Calculated properties

Q: What does r2SCAN+U give for BaMnO2Cl (Cmcm)?
A: The CBM effective mass is 2.60 m_e.

Q: What does r2SCAN+rVV10 give for MgLi₂I₂Br₂ (Cmmm, #65)?
A: The energy above hull (E_hull) is 19 meV/atom, the cohesive energy per atom is 3.06 eV per atom, the crystallographic density Dx is 4.03 g cm⁻³ and the DFT+SOC formation energy is -1.487 eV per atom.